Simulation summary

GaAl7Sb2As6 in Pmm2 by DFT-PBEsol => electron effective mass m* 0.08 m_0
ScGeBiTe₄ in R3m, isolated sheet, 1 layer by EV93 => electron effective mass m* 0.61 m_0
CaZrNbVO8 in I-4m2 by DFT (r2SCAN) => electron effective mass m* 0.94 m_0
RhBr3 in C2/m, sheet, 1 layer by HISS => electron effective mass m* 1.54 m_0